Simulation summary

| crystal | space group | case | theory | remark | result |
|---|---|---|---|---|---|
| CaInSn | P63/mmc | at 1.5 GPa | r2SCAN+SOC | - | volume 26 Å³/atom |
| BaSrIrO4 | Cmmm | - | PBEsol | doubtful: the cells may be in different spin or electronic states, so their differences needn't come from the stated change | density of states within about 0.4 eV of the Fermi level 0.452 states/eV per atom |
| Zr2BiAs | R-3m | - | HSE06 | - | formation energy -0.9 eV/atom |
| intermetallic TiTaIrNi5 | Pmm2 | -1.5% biaxial strain in the (010) plane, other dimensions held | r2SCAN | - | calculated band gap 0.0 eV |
| Hf4Se7Te | P3m1 | - | rVV10 | - | density of states within about 0.4 eV of the Fermi level 0.197 states/eV per atom |
| intermetallic CuSn | P6/mmm | - | LDA | - | formation energy 0.1 eV/atom |
| intermetallic NbWRuCo5 | Pmm2 | - | SG4 | - | volume 12 Å³/atom |
| CsKMoBr6 | F-43m | - | HISS | - | largest spin moment on one atom 1.666 μB |
| lithium stannate | Cmc2_1 | - | PBEsol | - | transverse speed of sound in a polycrystal 2.537 km/s; elastic Debye temperature 369.4 K |
| intermetallic Zr8CoNiGa2 | P422 | - | MACE-MPA-0 (machine-learned potential) | - | shear modulus (Hill average) 34.72 GPa; Young's modulus (Hill average) 93.98 GPa; elastic constant C11 160.0 GPa; elastic constant C12 101.1 GPa; elastic constant C13 75.26 GPa; elastic constant C33 145.1 GPa |
| Mg2Zn3S2Se3 | Imm2 | +1% biaxial strain in the (010) plane | HSE06 | - | calculated band gap 2.9 eV |
| lithium orthoniobate | P2/c | - | RS-DDH | - | calculated smallest direct gap 6.408 eV |